Computed values

Formula & Symmetry & Functional & Remark & Average electron effective mass [m_0] \\
\hline
trigonal KPtO6I & P312 & DFT-LDA & - & 1.51 \\
rhombohedral LiAlSnPbO6 & R3 & r2SCAN-L & - & 0.33 \\
monoclinic HfRuI2Br4 & C2/m & rVV10 & doubtful & 0.67 \\
orthorhombic SrSiN2 & Cmce & GGA-PBEsol & - & 0.42 \\
NaIrS2 & R3m & MVS & - & 0.41 \\
LaYBi2O4Se2 & Amm2 & MVS & - & 0.32 \\
Ba2Sr2Ti2Te3Se5 & P1 & r²SCAN & - & 2.08 \\
AuGaS2 & R-3m & SG4 & - & 0.24 \\
YPdAs & F-43m & r²SCAN & doubtful & 0.09 \\
monoclinic Sr4HfPbO8 & P2/m & mBJ & - & 0.89 \\
monoclinic K2CaSnO4 & P2/m & GGA-PBEsol & - & 0.34 \\
Ba2ZrGeO6 & P4/mmm & vdW-DF3-opt2 & - & 0.32 \\
BaAs2O4 & R-3m & rMGGAC & - & 1.53 \\
Pb2MgS3 & P-3m1 & GGA-PBEsol & - & 0.27 \\
CsSr2SbO & P4/mmm & HSE & - & 0.14 \\
K2RhO2F & P-3m1 & r²SCAN & doubtful & 4.19 \\
monoclinic Ca3SnPb2Se6 & C2/m & rev-vdW-DF2 & - & 0.11 \\
Mg2Pb3S5 & R-3m & r²SCAN & - & 0.37 \\
rhombohedral ZnAlAsS & R3m & MGGAC & - & 0.24 \\
CaCdZn2Se4 & Pmm2 & TASK & - & 0.22 \\
hexagonal LaTlSe2 & P63/mmc & GGA-PBEsol & - & 0.98 \\
MgGeSe2 & P-3m1 & HSE & - & 0.17 \\
rhombohedral AuIrS2 & R-3m & r²SCAN & - & 0.39 \\
monoclinic MgPb2I6 & C2/m & PBEsol+D3(BJ) & - & 0.38 \\
Mo3SSe4Te & Cm & TASK & doubtful & 0.82 \\
Pb6S3SeTe2 & C2/m & GGA-PBEsol & doubtful & 0.12 \\
trigonal Sc2GaAl3P6 & P31m & DFT-LDA & - & 1.09 \\
trigonal Cd6SSe4Te & P3m1 & r²SCAN & - & 0.10 \\
rhombohedral Sc2In2AlN5 & R-3m & HLE17 & - & 0.57 \\
rhombohedral KRuF6 (potassium hexafluororuthenate(V)) & R-3 & HISS & doubtful & 8.37 \\
orthorhombic LuInSe2 & Amm2 & MVS & doubtful & 0.14 \\
In3YSb2Te6 & Cm & GGA-PBEsol & - & 0.16 \\